First-principles data

Al-site Mn at the symmetric tilt grain boundary with (112) boundary plane and [1-10] tilt axis in θ-CuAl2, A = 0.83 nm² per solute by DFT (PBEsol) (remark: not checked against measurements) → min E_seg vs. substitutional solute in bulk CuAl2 (E_seg < 0: segregation favored) -0.53 eV